Ba2Na2O6 (#12)
functional: G0W0 from r2SCAN
calculated excess of the least direct gap over the band gap by G0W0, before the exciton: 0.00 eV